Computed values

trigonal YSb₄Te₇ [P3̄m1], Si_Sb (6-fold site), 1 in every 12 substituted
functional: PET-OMat-S (machine-learned potential)
remark: doubtful: it includes the strain energy of another functional's geometry
substitution energy: 0.55 eV

tetragonal MgAg₂SnSe₄ [I4̄2m], Mn_Ag, 1 in every 10 substituted
functional: PET-OMat-S+D3(BJ) (machine-learned potential)
substitution energy: -0.50 eV